When the reaction GeH$_2$I$_2$(g) + e⁻ → GeH$_2$I⁻(g) + I(g) is calculated with PBE0-D3(BJ)//ωB97X-D3(BJ) (remark: not checked against measurements), the thermodynamic threshold (T = 0 K) is 0.27 eV.
When pseudomorphic Mo on TiN(111), with a full layer of O in the places of the next N (2 monolayers) is calculated with r2SCAN+rVV10 (remark: an idealized termination), the WF is 4.20 eV, the shortest distance between the first layer and substrate O atoms is 2.17 angstrom, the net Bader charge per atom of the first layer is 0.33 e, the layer-resolved Hirshfeld spin moment per atom of the top layer, absolute value is 0.00 μ_B and the surface-layer d-band centre with respect to the Fermi level is -0.06 eV.
When SiCl$_2$N(CH$_3$)$_2$(ads) → SiClN(CH$_3$)$_2$(ads) + Cl(ads) on Si-terminated C54-phase TiSi$_2$(111) is calculated with rev-vdW-DF2 (remark: this method missed its lab check), the activation energy (E$_a$) relative to the adsorbed reactant state is 0.63 eV.
We ran RPBE//r2SCAN+rVV10 on the reaction SiMe3(OMe) → C4H11OSi* + H* (by C-H scission; SiMe3(OMe) = methoxytrimethylsilane) on bare Ru(0001) (1.01 nm² cell) (remark: not checked against measurements) and found that its ΔE$_r$ for forming the adsorbed products from the non-interacting reactants, with the surface annealed is 0.26 eV.